Calculated properties

Nb_Mo–H_ad complex in free-standing monolayer 2H-MoTe2 / HSE06 (remark: the same atoms are lower as another defect; not checked against measurements) / formation energy when neutral (from bcc Nb, H2 gas and bcc Mo): -0.15 eV
Fe_Mo–V_S complex in free-standing monolayer 2H-MoS2 / rev-vdW-DF2 (remark: not checked against measurements) / formation energy when neutral (from bcc Fe, bcc Mo and α-S): 4.41 eV
substitutional Sn on the S site in freestanding 1T-SnS2 monolayer / HSE06 (remark: not checked against measurements) / formation energy when neutral (from α-Sn and α-S): 1.92 eV / formation energy at q = 0 under tin-rich conditions: 1.24 eV / formation energy at q = 0 under sulfur-rich conditions: 3.28 eV
freestanding 2H-phase WSe2 monolayer with one W atom replaced by Nb under 4% in-plane biaxial tension / HSE06 (remark: not checked against measurements) / charge-neutral formation energy with respect to bcc niobium and bcc tungsten: -1.26 eV
Hf_W–V_S complex in free-standing monolayer 2H-WS2 / r2SCAN+rVV10 (remark: a lower bound, as the guest's own compounds aren't counted; not checked against measurements) / neutral defect formation energy under W-rich conditions, with μ_Hf referenced to hcp Hf: 1.10 eV / neutral defect formation energy under S-rich conditions, with μ_Hf referenced to hcp Hf: -0.17 eV
Fe on Pt's site in free-standing monolayer 1T-PtSe2 / r2SCAN+rVV10 (remark: not checked against measurements) / formation energy when neutral (from bcc Fe and fcc Pt): 0.79 eV
Bi on P's site in free-standing monolayer phosphorene / r2SCAN+rVV10 (remark: not checked against measurements) / formation energy when neutral (from solid Bi and black P): 0.60 eV / formation energy when neutral (with P from the monolayer itself and the rest from the elements): 0.69 eV
Cl on S's site in free-standing monolayer 1T-HfS2 / r2SCAN+rVV10 (remark: depends on the cell's size; not checked against measurements) / formation energy for q = 0, chemical potentials from Cl2 gas and α-S: -0.23 eV
Mg on In's site in free-standing monolayer InSe / rev-vdW-DF2 (remark: a lower bound, as the guest's own compounds aren't counted; not checked against measurements) / neutral defect formation energy under In-rich conditions, with μ_Mg referenced to hcp Mg: -0.15 eV / neutral defect formation energy under Se-rich conditions, with μ_Mg referenced to hcp Mg: -1.04 eV
vanadium on B's site in free-standing monolayer h-BN / rev-vdW-DF2 (remark: depends on the cell's size; not checked against measurements) / formation energy of the neutral defect with respect to body-centered cubic vanadium and α-boron: 4.83 eV
2H-MoSe2 (monolayer, free-standing), defect: CO_Se / r2SCAN+rVV10 (remark: a lower bound, as the guest's own compounds aren't counted; not checked against measurements) / E_f (q = 0), Mo-rich, μ_C from graphite and μ_O from O2 gas: -0.18 eV / E_f (q = 0), Se-rich, μ_C from graphite and μ_O from O2 gas: 0.84 eV
vacancy of S in free-standing monolayer WSSe (Janus 2H) / r2SCAN+rVV10 (remark: not checked against measurements) / neutral defect formation energy (α-sulfur reference): 3.35 eV
an adatom of O on free-standing monolayer 1T-HfSe2 / HSE06 (remark: the same atoms are lower as another defect; not checked against measurements) / E^f[D^0] with O2(g) as the reservoir: -0.63 eV